First-principles data

With r2SCAN+rVV10//rev-vdW-DF2, we obtain for C–H bond scission of adsorbed CH to C* and H* on Mo(111) (remark: not checked against measurements) a reaction energy (each species adsorbed separately) of -0.04 eV.